DFT results

BaSr2CaPt in P4/mmm
functional: MACE-MPA-0 (machine-learned potential)
C44: 10.46 GPa
Poisson's ratio νH in the Hill approximation: 0.282
isotropic aggregate VP: 3.073 km s⁻¹
isotropic aggregate VS: 1.693 km s⁻¹
θD^el: 159.7 K

NiCN2 in R-3m
functional: r2SCAN
largest atomic spin magnetic moment: 1.520 μ_B